First-principles data

* gas-phase ion-pair formation e⁻ + 1,3,5-C6H3F3 → C6H2F3⁺ (SMILES Fc1[c]c(F)cc(F)c1) + H⁻ + e⁻, parent molecule: 1,3,5-trifluorobenzene: PBE0-D3(BJ)//ωB97X-D3(BJ) (remark: not checked against measurements) thermodynamic threshold energy at 0 K 13.72 eV
* gas-phase dissociative ionization e⁻ + GeCl3(dmae) → GeCl2(dmae) + Cl⁺ + 2 e⁻, dmae: 2-dimethylaminoethoxo: PBE0-D3(BJ)//ωB97X-D3(BJ) (remark: not checked against measurements) thermodynamic threshold energy at 0 K 16.46 eV